First-principles data

| Crystal | Symmetry | Theory | Volume [Å³ per atom] |
|---|---|---|---|
| Sr2Al2Si2P5N | P1 | r²SCAN | 20.8 |